First-principles data

At the mBEEF level, intermetallic Au3In (Pm-3m, cubic) shows a N(E) within ~0.2 eV of EF of 0.294 states/eV per atom and a Fermi-surface average of vF of 12.52 10⁵ m/s. At the HSE06 level, Cu3Al3SeS5 (P31m, trigonal) shows a theoretical smallest valence-to-conduction band gap at the same k-point of 0.622 eV. At the PBEsol level, SrCdOSe (P6_3mc, hexagonal) shows a directionally averaged hole effective mass (harmonic mean) of 0.366 m0, a shear modulus (VRH average) of 23.68 GPa, a Young's modulus (Voigt–Reuss–Hill average) of 62.40 GPa, an elastic constant C11 of 95.23 GPa and an elastic constant C12 of 46.82 GPa. At the TM level, BaSrCa2P2O (I4mm, tetragonal) (-0.5% uniaxial deformation along [001]) shows a strain energy of 0.225 meV atom⁻¹ and a stress along the uniaxial loading direction (positive for tension) of -0.469 GPa.